First-principles data

Task: estimate the r2SCAN with a full core hole result for an O atom (of a hydroxyl; neighbours Ga at 1.87 Å (which has 4 O), In at 2.21 Å (6 O); H at 0.991 Å; 0.99 Å from the defect) at interstitial H (charge +1; as a hydroxyl; nearest metals Ga at 2.4 Å, Ga at 2.5 Å, In at 2.5 Å, In at 2.6 Å and Zn at 3.3 Å) in InGaZnO₄ (amorphous) (remark: such values missed their lab check; a learned potential made the glass).
Answer: O K-edge absorption onset shift relative to the same atom without the defect 2.05 eV and defect-induced shift of the same atom's O K-edge absorption centroid 0.87 eV